In2GaAlTe4 (C2)
functional: r2SCAN+rVV10
remark: elastically unstable
density: 5.35 g cm⁻³